{"compound": "BaCaPt₂N₂", "space_group": "P4̄m2, tetragonal", "method": "HISS", "density of states within about 0.2 eV of the Fermi level [states/eV per atom]": 0.232}
{"compound": "sulfur", "space_group": "Cmme, orthorhombic", "method": "PET-OMat-S+D3(BJ) (machine-learned potential)", "remark": "doubtful: it relaxed to a cell whose proportions differ from the given one's by over 8%", "lowest optical phonon at the zone centre (negative if imaginary) [cm⁻¹]": 72.83}
{"compound": "CdZn₃TeS₃", "space_group": "Amm2, orthorhombic", "method": "r2SCAN meta-GGA", "density [g/cm³]": 4.777, "mean distance to the nearest neighbour [Å]": 2.430, "lattice constant a [Å]": 3.999, "lattice constant b [Å]": 8.134, "lattice constant c [Å]": 11.38, "mean distance from S to its 4 nearest neighbours [Å]": 2.426}
{"compound": "TaMoN2", "space_group": "Pmma", "method": "optB86b-vdW", "energy of formation [eV/atom]": -0.90}
{"compound": "ScRhGa", "space_group": "P6̄m2, hexagonal", "method": "DFT (PBEsol)", "theoretical band gap [eV]": 0.00}
{"compound": "KVBr₆", "space_group": "C2/m, monoclinic", "method": "PBEsol+DMFT", "largest lasting moment of a d shell in the paramagnet [μB]": 0.128, "largest instantaneous moment of a d shell [μB]": 1.658}
{"compound": "CsKAu₂F₈", "space_group": "Imm2, orthorhombic", "system": "in the CsRbAu₂F₈ lattice", "method": "r2SCAN meta-GGA", "remark": "without LO-TO splitting", "top optical phonon [cm-1]": 588}
{"compound": "Ba₂AuSb", "space_group": "R3̄m, rhombohedral", "method": "GW (G0W0 from r2SCAN)", "theoretical band gap [eV]": 1.14}
{"compound": "Mg2Rh", "space_group": "C2/c", "method": "DFT (PBEsol)", "bulk modulus [GPa]": 89}
{"compound": "ZrTa₃Ga₂", "space_group": "Fmm2, orthorhombic", "method": "PET-OMat-S (machine-learned potential)", "volume [Å³/atom]": 17.8}
{"compound": "BaAgAl₃", "space_group": "I4mm, tetragonal", "method": "r2SCAN meta-GGA", "energy of formation [eV/atom]": -0.27}
{"compound": "GaAl₄N₅", "space_group": "I4̄, tetragonal", "method": "PET-MAD-S 1.6 (machine-learned potential)", "shear modulus (Hill average) [GPa]": 127.9, "Young's modulus (Hill average) [GPa]": 314.5, "elastic constant C11 [GPa]": 331.4, "elastic constant C12 [GPa]": 105.0, "elastic constant C13 [GPa]": 145.2, "elastic constant C33 [GPa]": 292.8}